DFT results

r2SCAN+rVV10 predicts that initially bare α-Al2O3(1-102), after replacing 0.8 O per nm² by 2 Cl each (1.22 nm² cell) (remark: from a provisional projection) has a mean ICOHP of the intact back bonds to O before the modification (surface Al bonded to 1 Cl of the added atoms) of -4.84 eV and a mean ICOHP of the intact back bonds to O after the modification (surface Al bonded to 1 Cl of the added atoms) of -4.61 eV.
r2SCAN+rVV10 gives bare SrO-terminated tetragonal SrTiO3(001) after adsorption of 9.9 HF per nm² (in-plane supercell area: 1.21 nm2) (remark: a rebuilt layer, which a real surface needn't reach; from a provisional projection) a mean ICOHP of the intact back bonds to O before the modification (surface Ti bonded to 1 F of the added atoms) of -4.44 eV and a mean ICOHP of the intact back bonds to O after the modification (surface Ti bonded to 1 F of the added atoms) of -4.85 eV.